First-principles data

Q: What does rVV10 give for a 2D sheet of monoclinic Ga6Te3SeS2 (Cm) (1 ML)?
A: The computed Eg^dir is 1.472 eV.

Q: What does HSE06 give for the (010) surface of Rb2CuTaSe4 (Fddd) (10.4 Å film)?
A: The computed Eg^dir is 2.312 eV.

Task: estimate the HISS result for tetragonal Pb4CdS5 (001) (I4/m) (thickness t = 11.7 Å).
Answer: computed Eg^dir 2.483 eV

Task: estimate the HISS result for beta-osmium tetraphosphide (P-1).
Answer: computed Eg^dir 2.579 eV
When it is measured, the band gap is 0.6 eV (h, triclinic, powder, 450 to 500 K, thermal gap, twice the resistivity activation energy, resistivity vs temperature).

Q: What does HISS+SOC give for orthorhombic InGa2Sb3 (110) (Cmc2_1) (thickness t = 4.3 Å)?
A: The computed Eg^dir is 2.162 eV.

Task: estimate the HSE06 result for the (11-20) surface of Mg2CdHgSe4 (P3m1) (10.7 Å film).
Answer: computed Eg^dir 2.189 eV

Q: What does HSE06 give for monoclinic CdSbP (100) (C2) (thickness t = 4.4 Å)?
A: The computed Eg^dir is 1.641 eV.

Q: What does TPSS give for monoclinic Hf3ZrS2Se6 (Pm)?
A: The computed Eg^dir is 0.702 eV.

Q: What does HSE06 give for monoclinic Ge3Se2Te (010) (P2_1/m) (thickness t = 6.1 Å)?
A: The computed Eg^dir is 0.997 eV.

Task: estimate the HSE06+D3 result for a 2D sheet of monoclinic Zr3S3Se2Te (Cm) (1 ML).
Answer: computed Eg^dir 0.792 eV

Q: What does GW (G0W0 from PBE) give for rhombohedral Ca2AuO2Br (11-20) (R-3m) (thickness t = 5.7 Å)?
A: The computed Eg^dir is 4.267 eV.

Task: estimate the GW (G0W0 from PBEsol) result for trigonal CdTiTeO6 (P312).
Answer: computed Eg^dir 4.403 eV